First-principles data

RPBE on r²SCAN geometries predicts that dissolved Cd in TiSi (Pnma) (rich limits set by the pure elements or spontaneous vacancies, ignoring other compounds) (remark: not checked against measurements) has a Q_int (equilibrium, Ti-rich, from the most stable site) of 6.61 eV and a Q_int (equilibrium, Si-rich, from the most stable site) of 5.50 eV.

DFT (r2SCAN) predicts that Nb in solid solution in Mo₂C (Pbcn, No. 60) (rich limits from the elemental reference phases or the onset of spontaneous vacancy formation, neglecting secondary compound phases) (remark: not checked against measurements) has a Q_int (equilibrium, Mo-rich, from the most stable site) of 7.31 eV and a Q_int (equilibrium, C-rich, from the most stable site) of 7.56 eV.